Simulation summary

| Crystal | Space group | Case | Functional | Result |
|---|---|---|---|---|
| orthorhombic Ti₂CuAl | Pmm2 | fixed Ru₂CuAl cell | PBEsol | mean distance to the nearest neighbour 2.587 Å; mean distance from the Ti site to its 12 nearest neighbours 2.650 Å |
| trigonal BaMg₂Sb₂ | P3̄m1 | fixed BaMg₂Bi₂ cell | PBEsol | mean distance to the nearest neighbour 3.052 Å; mean distance from the Sb site to its 4 nearest neighbours 2.936 Å |
| cubic ScPt | Pm3̄m | fixed ScRu cell | PBEsol | mean distance to the nearest neighbour 2.744 Å; mean distance from the Pt site to its 8 nearest neighbours 2.744 Å |
| trigonal Al₂InN₃ | P3̄m1 | fixed Sc₂InN₃ cell | PBEsol | mean distance to the nearest neighbour 2.230 Å; mean distance from the Al site to its 6 nearest neighbours 2.208 Å |